Simulation summary

formula; system; theory; remark; result
amorphous Si3N4 with 4.3 NH2 and 4.3 NH per nm², carrying the product of N-H* + Ru(EtCp)2 → N-Ru(EtCp)* + EtCpH; H2 adsorbed, 1.16 nm² cell; transition-state theory on r2SCAN+rVV10; "not checked against measurements; one patch of a glass that a learned potential made; the precursor's own reaction is doubtful; the slab has a lower form"; "Arrhenius desorption activation energy of the intact molecule at 250 °C 0.02 eV; log10 of the pre-exponential for desorption of the adsorbed molecule without reaction, in s⁻¹, at 250 °C 12.9; log10 of the molecular desorption rate constant in s⁻¹ at 150 °C 12.6; log10 of the molecular desorption rate constant in s⁻¹ at 250 °C 12.6; log10 of the molecular desorption rate constant in s⁻¹ at 350 °C 12.7; log10 of the molecular desorption rate constant in s⁻¹ at 450 °C 12.7"
methylated a-SiO2 (SiOCH model) with 2.8 Si-CH3 and 1.4 OH per nm²; "tricarbonyl(1,3-cyclohexadiene)ruthenium adsorbed on a full inhibitor layer of (dimethylamino)trimethylsilane (bound by SiMe3(NMe2) + H* → SiC3H9* + C2H7N; 0.7 per nm²), 1.45 nm² cell"; transition-state theory on ωB97M-V//r2SCAN+rVV10; "not checked against measurements; one patch of a glass that a learned potential made; the slab may have a lower form; with estimated vibrations"; "Arrhenius desorption activation energy of the intact molecule at 250 °C 0.59 eV; log10 of the molecular desorption rate constant in s⁻¹ at 150 °C 11.0; log10 of the molecular desorption rate constant in s⁻¹ at 250 °C 12.4"
bare (100) face of TiN; "MoO2Cl2 adsorbed on a full inhibitor layer of pyridine (bound by pyridine → C5H4N* + ½ H2; 4.5 per nm²), less one molecule per cell,, 1.78 nm² cell"; transition-state theory on optB88-vdW//r2SCAN+rVV10; "not checked against measurements; the adsorbed precursor is ionized, so this holds only at about one per cell; with estimated vibrations"; "Arrhenius desorption activation energy of the intact molecule at 400 °C 1.09 eV; log10 of the molecular desorption rate constant in s⁻¹ at 250 °C 5.9; log10 of the molecular desorption rate constant in s⁻¹ at 400 °C 8.3; log10 of the molecular desorption rate constant in s⁻¹ at 550 °C 9.7"
clean (110) facet of Mo; "MoO2Cl2 adsorbed on a full inhibitor layer of pivalic acid (bound by tBuCOOH → C5H9O* + O* + ½ H2; 2.6 per nm²), less one molecule per cell,, 1.54 nm² cell"; transition-state theory on r2SCAN+rVV10; "not checked against measurements; with estimated vibrations"; "Arrhenius desorption activation energy of the intact molecule at 400 °C 4.12 eV; log10 of the pre-exponential for desorption of the adsorbed molecule without reaction, in s⁻¹, at 400 °C 18.2; log10 of the molecular desorption rate constant in s⁻¹ at 250 °C -21.5; log10 of the molecular desorption rate constant in s⁻¹ at 400 °C -12.6; log10 of the molecular desorption rate constant in s⁻¹ at 550 °C -7.1"
clean (111) facet of Cu; "(cyclopentadienyl)tris(dimethylamido)hafnium adsorbed on a full inhibitor layer of ethanol (bound by EtOH → C2H5O* + ½ H2; 4.7 per nm²), less one molecule per cell,, 1.48 nm² cell"; transition-state theory on r2SCAN+rVV10; "not checked against measurements; the inhibitors move aside, over an unknown barrier; with estimated vibrations"; "Arrhenius desorption activation energy of the intact molecule at 250 °C 0.77 eV; log10 of the pre-exponential for desorption of the adsorbed molecule without reaction, in s⁻¹, at 250 °C 19.1; log10 of the molecular desorption rate constant in s⁻¹ at 150 °C 9.9; log10 of the molecular desorption rate constant in s⁻¹ at 250 °C 11.7; log10 of the molecular desorption rate constant in s⁻¹ at 350 °C 12.9"
bare Ru(0001); "HfCl4 adsorbed on a full inhibitor layer of pyridine (bound by pyridine → pyridine*; 2.5 per nm²), less one molecule per cell,, 1.57 nm² cell"; transition-state theory on r2SCAN+rVV10; "not checked against measurements; with estimated vibrations"; "Arrhenius desorption activation energy of the intact molecule at 250 °C 3.16 eV; log10 of the pre-exponential for desorption of the adsorbed molecule without reaction, in s⁻¹, at 250 °C 17.6; log10 of the molecular desorption rate constant in s⁻¹ at 150 °C -20.1; log10 of the molecular desorption rate constant in s⁻¹ at 250 °C -12.9; log10 of the molecular desorption rate constant in s⁻¹ at 350 °C -8.0"
amorphous Ta2O5 with 4.7 OH/nm²; bis(ethylbenzene)molybdenum adsorbed, 1.27 nm² cell; transition-state theory on optB88-vdW//r2SCAN+rVV10; "not checked against measurements; crowded by its periodic images; one patch of a glass that a learned potential made; the slab has a lower form"; "Arrhenius desorption activation energy of the intact molecule at 250 °C 1.45 eV; log10 of the molecular desorption rate constant in s⁻¹ at 150 °C 1.2; log10 of the molecular desorption rate constant in s⁻¹ at 250 °C 4.5; log10 of the molecular desorption rate constant in s⁻¹ at 350 °C 6.7; log10 of the molecular desorption rate constant in s⁻¹ at 450 °C 8.3"
clean (111) facet of Pt; tricarbonyl(trimethylenemethane)ruthenium adsorbed, 1.07 nm² cell; transition-state theory on optB88-vdW//r2SCAN+rVV10; "not checked against measurements; its electronic state is in doubt; the adsorbed molecule has a nearly broken bond"; "Arrhenius desorption activation energy of the intact molecule at 250 °C 3.29 eV; log10 of the molecular desorption rate constant in s⁻¹ at 150 °C -20.0; log10 of the molecular desorption rate constant in s⁻¹ at 250 °C -12.5; log10 of the molecular desorption rate constant in s⁻¹ at 350 °C -7.4; log10 of the molecular desorption rate constant in s⁻¹ at 450 °C -3.8"
bare W(110); aniline adsorbed, 1.13 nm² cell; transition-state theory on rev-vdW-DF2//r2SCAN+rVV10; this method missed its lab check on desorption; "Arrhenius desorption activation energy of the intact molecule at 250 °C 3.21 eV; log10 of the molecular desorption rate constant in s⁻¹ at 150 °C -18.8; log10 of the molecular desorption rate constant in s⁻¹ at 250 °C -11.5; log10 of the molecular desorption rate constant in s⁻¹ at 350 °C -6.5; log10 of the molecular desorption rate constant in s⁻¹ at 450 °C -3.0"
hydroxylated m-ZrO2(-111) slab carrying 4.5 bridging OH per nm²; "MoO2Cl2 adsorbed on a full inhibitor layer of butanethiol (bound by BuSH + OH* → C4H9S* + H2O; 3.0 per nm²), less one molecule per cell,, 1.33 nm² cell"; transition-state theory on HSE06-D3(BJ)//r2SCAN+rVV10; "not checked against measurements; with estimated vibrations"; "Arrhenius desorption activation energy of the intact molecule at 400 °C 2.54 eV; log10 of the molecular desorption rate constant in s⁻¹ at 250 °C -5.9; log10 of the molecular desorption rate constant in s⁻¹ at 400 °C -0.4; log10 of the molecular desorption rate constant in s⁻¹ at 550 °C 3.1"
amorphous Al2O3 with 7.2 OH/nm²; aniline adsorbed, 1.11 nm² cell; transition-state theory on r2SCAN+rVV10; "not checked against measurements; one patch of a glass that a learned potential made; the slab has a lower form"; "Arrhenius desorption activation energy of the intact molecule at 250 °C 1.31 eV; log10 of the pre-exponential for desorption of the adsorbed molecule without reaction, in s⁻¹, at 250 °C 18.0; log10 of the molecular desorption rate constant in s⁻¹ at 150 °C 2.4; log10 of the molecular desorption rate constant in s⁻¹ at 250 °C 5.4; log10 of the molecular desorption rate constant in s⁻¹ at 350 °C 7.4; log10 of the molecular desorption rate constant in s⁻¹ at 450 °C 8.9"
a-Si2N2O with mixed termination (1.7 NH2 + 3.4 OH + 3.4 NH per nm²); "MoCl5 adsorbed on a full inhibitor layer of (dimethylamino)trimethylsilane (bound by SiMe3(NMe2) + H* → SiC3H9* + C2H7N; 2.5 per nm²), less one molecule per cell,, 1.18 nm² cell"; transition-state theory on rev-vdW-DF2//r2SCAN+rVV10; "not checked against measurements; one patch of a glass that a learned potential made; the slab has a lower form; with estimated vibrations"; "Arrhenius desorption activation energy of the intact molecule at 400 °C 0.47 eV; log10 of the molecular desorption rate constant in s⁻¹ at 250 °C 12.0; log10 of the molecular desorption rate constant in s⁻¹ at 400 °C 13.1"
amorphous HfO2 with 6.7 OH/nm²; "MoCl5 adsorbed on a full inhibitor layer of butylphosphonic acid (bound by BuPO3H2 + OH* → PC4H10O3* + H2O; 3.3 per nm²), less one molecule per cell,, 1.19 nm² cell"; transition-state theory on HSE06-D3(BJ)//r2SCAN+rVV10; "not checked against measurements; one patch of a glass that a learned potential made; with estimated vibrations"; "Arrhenius desorption activation energy of the intact molecule at 400 °C 1.47 eV; log10 of the molecular desorption rate constant in s⁻¹ at 250 °C 4.9; log10 of the molecular desorption rate constant in s⁻¹ at 400 °C 8.1; log10 of the molecular desorption rate constant in s⁻¹ at 550 °C 10.1"
amorphous TiO2 with 4.1 OH/nm²; "MoO2Cl2 adsorbed on a full inhibitor layer of trimethoxy(propyl)silane (bound by Si(nPr)(OMe)3 + H* → SiC5H13O2* + CH4O; 2.0 per nm²), less one molecule per cell,, 1.46 nm² cell"; transition-state theory on HSE06-D3(BJ)//r2SCAN+rVV10; "not checked against measurements; one patch of a glass that a learned potential made; with estimated vibrations"; "Arrhenius desorption activation energy of the intact molecule at 400 °C 1.46 eV; log10 of the molecular desorption rate constant in s⁻¹ at 250 °C 3.4; log10 of the molecular desorption rate constant in s⁻¹ at 400 °C 6.6; log10 of the molecular desorption rate constant in s⁻¹ at 550 °C 8.5"
bare (001) face of TiSi2 in the C54 structure (Strukturbericht notation); "MoO2Cl2 adsorbed on a full inhibitor layer of trimethoxy(propyl)silane (bound by Si(nPr)(OMe)3 → SiC5H13O2* + CH3O*; 1.3 per nm²), less one molecule per cell,, 1.57 nm² cell"; transition-state theory on r2SCAN+rVV10; "not checked against measurements; the slab has a lower form; with estimated vibrations"; "Arrhenius desorption activation energy of the intact molecule at 400 °C 4.95 eV; log10 of the pre-exponential for desorption of the adsorbed molecule without reaction, in s⁻¹, at 400 °C 17.9; log10 of the molecular desorption rate constant in s⁻¹ at 250 °C -29.9; log10 of the molecular desorption rate constant in s⁻¹ at 400 °C -19.2; log10 of the molecular desorption rate constant in s⁻¹ at 550 °C -12.4"
Cu2O(100) with 5.6 bridging OH per 100 Å² (model for the native oxide on copper); tetrakis(dimethylamido)titanium adsorbed, 1.43 nm² cell; transition-state theory on rev-vdW-DF2//r2SCAN+rVV10; not checked against measurements; "Arrhenius desorption activation energy of the intact molecule at 250 °C 0.82 eV; log10 of the molecular desorption rate constant in s⁻¹ at 150 °C 9.2; log10 of the molecular desorption rate constant in s⁻¹ at 250 °C 11.0; log10 of the molecular desorption rate constant in s⁻¹ at 350 °C 12.3; log10 of the molecular desorption rate constant in s⁻¹ at 450 °C 13.2"